SOGGA predicts that Ti6Ga2N (P4/mmm, #123) has a density of states N(E) averaged over approximately EF ± 0.4 eV of 1.075 states/eV per atom.

HSE06 predicts that the Ni_Pt^0 defect (next to 12 Ni) in MnPt3Ni8 (P2/m, #10) (24 atoms/cell) has a density of states N(E) averaged over approximately EF ± 0.4 eV of 0.300 states/eV per atom, a spin polarization near EF of -36.83 %, a total spin magnetic moment of the cell of 25.95 Bohr magnetons and a maximum spin magnetic moment on a single atom of 4.095 Bohr magnetons.